Simulation summary

Calculations on the nickel interstitial in ordered Ga0.75Al0.25P (P-43m) (atomically ordered alloy, growth limit most favourable to defect formation, nickel chemical potential of -0.47 eV measured from the element) with r2SCAN with HSE06 band edges (remark: a lower state may be missing; not checked against measurements) yield a charge-state +2 formation energy (EF at the VB maximum) of 1.25 eV, a charge-state +1 formation energy (EF at the VB maximum) of 1.22 eV, a charge-state 0 formation energy (EF at the VB maximum) of 1.80 eV, a charge-state -2 formation energy (EF at the VB maximum) of 7.13 eV and a defect formation energy at mid-gap of 1.80 eV.